DFT results

formula	symmetry	method	average volume per atom [Å^3/atom]
hafnium molybdenum nitride HfMoN2	P-6m2	r2SCAN	12.6